compound; symmetry; theory; result
monoclinic Ca5Ni2; C2/c, #15; r²SCAN; formation energy 0.0 eV per atom
tetragonal Pt5GaAs; P4/mmm, #123; r²SCAN; states at Fermi level with spin-orbit coupling 0.18 per eV per atom
monoclinic Pu2N2F; C2/m, #12; r²SCAN; "electrons per atom (filled shells, F 2p) 5.5; band centre from the valence band top (filled shells, F 2p) -6.93 eV"
triclinic RuP3; P-1, #2; r²SCAN; "mean Bader charge (Ru) 0.19 e; mean Bader charge (P) -0.06 e"